Task: estimate the r²SCAN result for the (211) surface of B2 PdIn.
Answer: vacuum work function 4.49 eV

Q: What does r²SCAN give for the (001) surface of Ca<sub>2</sub>Eu<sub>2</sub>In<sub>2</sub>N in I4<sub>1</sub>/amd?
A: The vacuum work function is 3.23 eV.

Q: What does r²SCAN+rVV10 give for the (102) surface of Ca3CuSi2 in Pnma?
A: The vacuum work function is 2.87 eV.

Q: What does r²SCAN give for the (01-13) surface of Fe<sub>6</sub>Ga<sub>2</sub>Al in P-3m1?
A: The vacuum work function is 4.59 eV.

Task: estimate the r²SCAN result for the (100) surface of CaGa<sub>4</sub> in I4/mmm.
Answer: vacuum work function 3.97 eV

Q: What does r²SCAN give for the (100) surface of Mg<sub>2</sub>Pd<sub>5</sub>Sn in Pbam?
A: The vacuum work function is 4.22 eV.

Q: What does r²SCAN give for the (20-21) surface of Ti4SiN2 in P63/mmc?
A: The vacuum work function is 3.75 eV.

Task: estimate the r²SCAN result for the (112) surface of Sr<sub>3</sub>Pd<sub>4</sub>As<sub>4</sub> in Pmmm.
Answer: vacuum work function 3.69 eV

Task: estimate the r²SCAN+D4 result for the (0001) surface of As<sub>3</sub>Te<sub>2</sub>Se in P-3m1.
Answer: vacuum work function 4.23 eV

Task: estimate the r²SCAN result for the (10-17) surface of Sc<sub>2</sub>C in R-3m.
Answer: vacuum work function 3.14 eV

Task: estimate the r²SCAN result for the (110) surface of PdInSb in F-43m.
Answer: vacuum work function 4.51 eV

Task: estimate the r²SCAN result for the (101) surface of MgPd<sub>6</sub>Sn in P4/mmm.
Answer: vacuum work function 4.49 eV

Task: estimate the r²SCAN result for the (100) surface of CaPd<sub>4</sub>Sn<sub>2</sub> in P4<sub>2</sub>/mnm.
Answer: vacuum work function 3.29 eV

Task: estimate the r²SCAN result for the (211) surface of Mn<sub>3</sub>Co<sub>4</sub>Al in Im-3m.
Answer: vacuum work function 4.21 eV

Q: What does r²SCAN+rVV10 give for the (100) surface of HfZr2Rh3 in Cmcm?
A: The vacuum work function is 3.74 eV.

Task: estimate the r²SCAN+rVV10 result for the (010) surface of KSn3Te4 in Cmmm.
Answer: vacuum work function 4.46 eV

Q: What does r²SCAN+rVV10 give for the (103) surface of Sc<sub>3</sub>HgS in Pnma?
A: The vacuum work function is 3.39 eV.

Q: What does r²SCAN give for the (010) surface of Li<sub>4</sub>Pr<sub>3</sub>Ge<sub>4</sub> in Immm?
A: The vacuum work function is 3.02 eV.

Task: estimate the r²SCAN result for the (211) surface of MnCo<sub>8</sub> in I4/mmm.
Answer: vacuum work function 4.44 eV

Task: estimate the r²SCAN result for the (010) surface of Sc<sub>5</sub>Se<sub>3</sub> in Pnma.
Answer: vacuum work function 3.09 eV

Q: What does r²SCAN give for the (10-10) surface of Ni2In3 in P-3m1 (no spin)?
A: The vacuum work function is 4.35 eV.

Q: What does r²SCAN give for the (010) surface of Mn<sub>5</sub>Fe<sub>2</sub> in C2/c?
A: The vacuum work function is 4.27 eV.

Task: estimate the r²SCAN result for the (011) surface of Ni<sub>3</sub>PdSn<sub>4</sub> in P2<sub>1</sub>/m (spin-paired calculation).
Answer: vacuum work function 4.51 eV

Task: estimate the r²SCAN result for the (101) surface of MnCo in P4/mmm.
Answer: vacuum work function 4.68 eV

Task: estimate the r²SCAN result for the (131) surface of TbNiGe2 in Cmcm (no spin).
Answer: vacuum work function 4.12 eV

Task: estimate the r²SCAN+rVV10 result for the (111) surface of PbSn<sub>3</sub> in P-4m2.
Answer: vacuum work function 4.21 eV

Q: What does r²SCAN give for the (101) surface of LiBaN in P4<sub>2</sub>/mmc?
A: The vacuum work function is 2.25 eV.

Task: estimate the r²SCAN result for the (10-12) surface of ScWSi in P-62m.
Answer: vacuum work function 3.62 eV

Q: What does r²SCAN give for the (110) surface of Y<sub>2</sub>CdGe<sub>2</sub> in P4/mbm?
A: The vacuum work function is 3.72 eV.

Q: What does r²SCAN give for the (211) face of praseodymium neodymium silicide Pr2NdSi2 in P4/mbm?
A: The vacuum work function is 3.09 eV.

Q: What does RPBE give for the (130) surface of Pd<sub>5</sub>Ge in C2/m?
A: The vacuum work function is 4.62 eV.

Task: estimate the r²SCAN+rVV10 result for the (11-21) surface of CsK<sub>3</sub> in P6<sub>3</sub>/mmc.
Answer: vacuum work function 2.13 eV